r2SCAN predicts that W₄BeB₃ (#25) has a DOS at E_F of 0.36 per eV per atom.
r2SCAN predicts that Sr₃MgIn₃ (#12) has a DOS at E_F of 0.77 per eV per atom.
r2SCAN gives Ba3Sr6In (P21/m) a DOS at E_F of 0.58 per eV per atom.
r2SCAN gives CaMg₃Cu₂ (#191) a DOS at E_F of 0.40 per eV per atom.
r2SCAN predicts that AcAuGa6 (P4/mmm) has a DOS at E_F of 0.22 per eV per atom.
r²SCAN+rVV10 gives Y₂ScSb₂ (#127) a DOS at E_F of 0.55 per eV per atom.
r2SCAN predicts that BaRhIrGe2 (I-4m2) has a DOS at E_F of 0.21 per eV per atom.
r2SCAN predicts that Sr₃Co₂Ge₇ (#65) has a DOS at E_F of 0.53 per eV per atom.
r2SCAN predicts that NiCu₄Au₂ (#139) has a DOS at E_F of 0.40 per eV per atom.
r²SCAN+rVV10 gives Ge₂Sb₂Te₅ (#8) a DOS at E_F of 0.029 per eV per atom.
r²SCAN+rVV10 gives PdAuBi4 (P21/c) a DOS at E_F of 0.52 per eV per atom.
r2SCAN predicts that La2In5Sn (Pbam) has a DOS at E_F of 0.39 per eV per atom.
r2SCAN predicts that CaAg₂Sn₂ (#12) has a DOS at E_F of 0.34 per eV per atom.
r2SCAN predicts that Hf₄RhZn₃ (#123) has a DOS at E_F of 0.38 per eV per atom.
r2SCAN gives YScMn₂Ge₂C (#8) a DOS at E_F of 0.40 per eV per atom.
r2SCAN predicts that EuRu₂Ge₂ (#139) has a DOS at E_F of 0.73 per eV per atom.
r²SCAN+rVV10 predicts that GaBi (Cmcm) has a DOS at E_F of 0.45 per eV per atom.
r2SCAN gives Au₅InSi (#123) a DOS at E_F of 0.29 per eV per atom.
r2SCAN predicts that FeRhGa₂ (#123) has a DOS at E_F of 0.18 per eV per atom.
r²SCAN+rVV10 predicts that La6Ge2SbSe3 (C2/m) has a DOS at E_F of 0.22 per eV per atom.
r2SCAN gives Ba3In4Sn2 (C2/m) a DOS at E_F of 0.34 per eV per atom.
r2SCAN gives YPt₃Si (#107) a DOS at E_F of 0.44 per eV per atom.
r2SCAN predicts that TiNb₅ (#12) has a DOS at E_F of 1.56 per eV per atom.
r²SCAN+rVV10 predicts that BiMnSn₂Se₅ (#36) has a DOS at E_F of 0.33 per eV per atom.